Computed values

crystal; space group; method; energy of formation [eV/atom]
Ca(SeH)I; P63mc; r²SCAN+rVV10; -1.24
Ni9InSb2; Cmcm; DFT-r2SCAN; -0.08